compound  space group  system  method  remark  result
NiSi  No. 59  Zn-on-Si substitution, substitution level 1/16  HSE06  -  density of states within about 0.4 eV of the Fermi level 0.166 states/eV per atom
CrCoP  No. 62  -  PBEsol  -  density of states within about 0.4 eV of the Fermi level 1.025 states/eV per atom; spin polarisation near the Fermi level 21.51 %; largest spin moment on one atom 1.149 μB
L12 TiAl3  Pm-3m  Ir substituting for Ti, 11.1% Ir  r2SCAN  -  density of states within about 0.4 eV of the Fermi level 0.472 states/eV per atom
CoNiGe  Pmc21  -  PBEsol  -  density of states within about 0.4 eV of the Fermi level 0.841 states/eV per atom
hexagonal close-packed Y  -  -  WC  -  density of states within about 0.4 eV of the Fermi level 1.668 states/eV per atom
YPdAs2  No. 12  neutral H at an interstitial site, supercell of 32 atoms  TM  doubtful: the cells may differ in a second way, such as a distortion that only some of them made, so their differences needn't come from the stated change  density of states within about 0.4 eV of the Fermi level 0.563 states/eV per atom
Sc3HfAl8  Cm  neutral Hf-on-Al antisite (site 2 of 4), 36-atom cell  PBEsol  -  density of states within about 0.4 eV of the Fermi level 0.588 states/eV per atom
Sr2RhPt3Si4  P-4m2  neutral Pt vacancy (4-fold site), 30-atom cell  BEEF-vdW  -  density of states within about 0.4 eV of the Fermi level 0.490 states/eV per atom